## monoclinic GaRhY2 (space group P2_1/m)
r²SCAN results
formation enthalpy: -0.78 eV per atom

## triclinic AgP15 (space group P-1)
r²SCAN+rVV10 results
hole effective mass at 44 degrees from the direction perpendicular to the bc plane: 0.45 m_0
mh* (40° from b*): 0.79 m_0
effective hole mass along a direction 44° from the a axis: 7.5 m_0

## orthorhombic Ta2SrLiO6F (space group Imma)
r²SCAN results
electron effective mass along [100]: 0.66 m_0
c-axis electron effective mass: 0.76 m_0
electron effective mass along [010]: 1.4 m_0

## rhombohedral GaRh2Y4 (space group R-3m)
r²SCAN results
absorptive part of the interband relative permittivity at 3 eV: 10
absorptive part of the interband relative permittivity at 5 eV: 11

## monoclinic PuCI (space group C2/m)
r²SCAN+rVV10 results
size of the spin moment per plutonium atom with spin-orbit interaction included: 4.03 μ_B

## AgCuF3 (space group C2/c)
r²SCAN results
DOS effective mass md* of the conduction band: 11 m_0
electron effective density of states (Nc) at 300 K: 8.6e+20 cm⁻³
energy separation to the next conduction band of the same spin: 0.00 eV
valence-band hole effective mass: 5.6 m_0
hole density-of-states effective mass: 14 m_0
NV (300 K): 1.3e+21 cm⁻³

## monoclinic Ga4MnHgSe8 (space group C2)
r²SCAN+rVV10 results
principal component of the electric field gradient at the manganese site: 1.56 ×10²¹ V/m²
η of the EFG at Mn: 0.08
absolute value of the nuclear quadrupole coupling constant of manganese: 12.5 MHz
Mn NQR frequency ν_NQR (highest line): 3.74 MHz

## tetragonal Ga2Ag9Mg (space group P4/mmm)
r²SCAN results
mean Mg Bader volume: 6.2 Å^3
mean Ag Bader volume: 18.6 Å^3
mean Ga Bader volume: 15.7 Å^3

## hexagonal CaFrI3 (space group P6_3/mmc)
r²SCAN+rVV10 results
energy offset between the first and second valence bands: 0.01 eV

## Y4PdPt5 (space group C2/m)
r²SCAN results
calculated electronic band gap: 0.00 eV

## SrCaMnSe3 (space group Cmcm)
r²SCAN+rVV10 results
remark: elastically unstable
single-crystal elastic constant C44: -12.6 GPa
single-crystal elastic constant C55: 29.2 GPa
single-crystal elastic constant C66: 35.1 GPa

## orthorhombic Ca4N2Se (space group Cmcm)
r²SCAN shifted to the HSE06 gap results
refractive index extrapolated to infinite wavelength: 2.38
high-frequency relative permittivity: 5.66
refractive index at 589 nm: 2.70
Δn(λ → ∞): 0.045
optical birefringence at 589 nm: 0.016
E_onset (direct absorption, α = 1/μm): 1.98 eV

## cubic Ca3TlCs4F12 (space group Im-3m)
r²SCAN results
formation enthalpy: -3.37 eV per atom

## triclinic C4H8N10O6 (space group P-1)
r²SCAN + spin-orbit coupling results
spin splitting of the valence band: 0.00 meV
spin-splitting parameter α of the valence band: 0.00 eV Å
spin splitting ΔCB: 0.00 meV
linear spin-splitting coefficient of the conduction band: 0.00 eV Å

## NbCoPt2 (space group P4/mmm)
r²SCAN results
L*: 82
CIELAB a*: 0.00
CIE b*: -1
chroma C*: 1

## Mg6Ir5In (space group Cmmm)
r²SCAN results
dNN(Mg–Ir): 2.61 Å
dNN(Mg–In): 2.80 Å

## trigonal Ba2TeBr2 (space group P-3m1)
r²SCAN+rVV10 shifted to the HSE06 gap results
E_onset (direct absorption, α = 1/μm): 3.92 eV
calculated absorption onset relative to the band gap: 0.24 eV
E_onset (direct absorption, α = 10/μm): 4.09 eV
589 nm absorption coefficient due to k-conserving transitions: 0.00 per μm
theoretical maximum power conversion efficiency of a 0.5 μm thick solar cell from direct absorption: 0.1 %

## triclinic FeRbSbF6 (space group P1)
r²SCAN+U results
energy separation to the next valence band of the same spin: 1.55 eV
energy separation between the spin-up and spin-down valence-band maxima: 1.37 eV

## tetragonal PdCoSc2 (space group P4/mmm)
r²SCAN results
mean atoms-in-molecules (AIM) charge on Sc: 1.52 e
mean atoms-in-molecules (AIM) charge on Co: -1.28 e
mean atoms-in-molecules (AIM) charge on Pd: -1.76 e

## cubic Al12Ti17 (space group I-43m)
r²SCAN results
titanium 3d density of states at the Fermi energy per eV per titanium atom: 0.63
aluminum 3p density of states at the Fermi energy per eV per aluminum atom: 0.16

## tetragonal Rh2MgY3 (space group P4/mmm)
r²SCAN results
absorptive part of the interband relative permittivity at 0.5 eV: 69
absorptive part of the interband relative permittivity at 0.75 eV: 41
absorptive part of the interband relative permittivity at 1 eV: 23
absorptive part of the interband relative permittivity at 1.25 eV: 16
absorptive part of the interband relative permittivity at 1.5 eV: 14
absorptive part of the interband relative permittivity at 2 eV: 9.2

## triclinic IrNbTi3 (space group P-1)
r²SCAN results
volume per atom: 16.2 Å^3/atom

## monoclinic C14H4N2O8Pb2 (space group C2/c)
HSE06 results
calculated direct gap Eg^dir: 3.35 eV
calculated E_gap with SO coupling: 3.19 eV
calculated spin-orbit-corrected direct band-gap energy: 3.32 eV

## tetragonal Bi2MgLa (space group P4/mmm)
r²SCAN+rVV10 results
formation enthalpy: -0.65 eV per atom

## monoclinic Re2NaKO8 (space group C2/m)
r²SCAN results
dNN(Re–O): 1.73 Å
dNN(Na–O): 2.44 Å
dNN(K–O): 2.66 Å

## monoclinic NpCaTl2S4 (space group P2/m)
r²SCAN+rVV10 results
mean Tl Bader volume: 29.9 Å^3
mean Ca Bader volume: 13.3 Å^3
mean Np Bader volume: 19.3 Å^3
mean S Bader volume: 29.4 Å^3

## triclinic MoK2BrCl6 (space group P1)
r²SCAN+U+rVV10 shifted to the HSE06 gap results
refractive index extrapolated to infinite wavelength: 1.95
high-frequency relative permittivity: 3.79
refractive index at 589 nm: 2.06
Δn(λ → ∞): 0.330
optical birefringence at 589 nm: 0.399
E_onset (direct absorption, α = 1/μm): 1.42 eV

## monoclinic Zn2CuCs3F9 (space group C2/m)
r²SCAN+U results
absolute value of the nuclear quadrupole coupling constant of zinc: 18.8 MHz
Zn NQR frequency ν_NQR (highest line): 5.64 MHz

## Rb2Ti4O9 (space group C2/m)
HSE06 results
calculated direct gap Eg^dir: 4.87 eV
calculated E_gap with SO coupling: 4.79 eV

## tetragonal Pd14TaSc (space group P4/mmm)
r²SCAN results
absorptive part of the interband relative permittivity at 3 eV: 16
absorptive part of the interband relative permittivity at 5 eV: 6.3

## triclinic C8H6EuNO8 (space group P-1)
r²SCAN+rVV10 results
number of electrons in occupied 2p states per N atom: 2.6
centre of gravity of the occupied N 2p states with respect to the top of the valence band: -6.85 eV
number of electrons in occupied 1s states per H atom: 0.6
centre of gravity of the occupied H 1s states with respect to the top of the valence band: -6.03 eV
number of electrons in occupied 5d states per Eu atom: 1.1
centre of gravity of the occupied Eu 5d states with respect to the top of the valence band: -4.18 eV

## La3Mg2Ge4 (space group C2/m)
r²SCAN results
L*: 76
CIELAB a*: 0.00
CIE b*: -2
chroma C*: 2